crystal & functional & result \\
\hline
Nb(110) in contact with LaAlO₃(10−10) (rhombohedral perovskite structure) & r2SCAN+rVV10 with HSE06 band edges & Schottky barrier Φ_n 1.30 eV \\
I41/amd Mo2N(101) on P63mc GaN(11-20) & r2SCAN+rVV10 & shortest distance across the interface 1.92 angstrom; interface dipole Δ -0.869 eV \\